GaN, missing gallium atom adjacent to a missing nitrogen atom, charge +3, spin 3/2, about Cs symmetry, nucleus: Ga with 4 N at 1.93 to 1.95 Å, 1.94 Å from the atom with the most spin, mean of 2 alike; HSE06 (remark: a state with opposed spins is lower; the ground state is unsure; the isotropic part lacks core polarization); principal value of A(⁶⁹Ga) closest to zero -32.7 MHz; intermediate-magnitude principal value of the ⁶⁹Ga hyperfine tensor -33.3 MHz; gallium-69 hyperfine parameter along the principal axis of strongest coupling -34.0 MHz
HBr adsorbed on the Si-terminated (112) surface of tetragonal MoSi<sub>2</sub>; r2SCAN+rVV10//rev-vdW-DF2 (remark: the same calculation in rev-vdW-DF2 missed its lab check); energy of adsorption (negative = exothermic) -0.32 eV